DFT results

Al3 Cu1 P2 Se2 (space group P-4m2) (biaxially strained by +2% in the (001) plane, cell otherwise fixed) was studied in DFT-PBEsol, where its calculated direct band gap equals 0.899 eV.
PN2F5 (space group Immm) was studied in HSE06+D3(BJ), where its calculated direct band gap equals 9.430 eV.
Al3 Mg3 O2 S1 Sb3 (space group Cm) (with the lattice vectors of Cd3Al3Sb3SO2) was studied in HSEsol, where its calculated direct band gap equals 0.491 eV.
In2Al2PSb2As (space group C2) was studied in DD-RSH-CAM+SOC, where its calculated direct band gap equals 1.371 eV.
BaGeAs2O8 (space group C2/m) was studied in SCAN, where its calculated direct band gap equals 3.853 eV.
cubic calcium hexafluorozirconate (space group Fm-3m) ((001) in-plane biaxial strain of +0.8%) was studied in DFT-PBEsol, where its calculated direct band gap equals 6.947 eV.
Within DFT (LDA), SnPb2O4 (space group P1) (+1.5% biaxial strain in the (001) plane) is found to have a calculated direct band gap of 1.997 eV.
Within DFT-r2SCAN, Br2 Ca1 Zn1 (space group R-3m) (with the lattice vectors of CaHgBr2) is found to have a calculated direct band gap of 3.064 eV.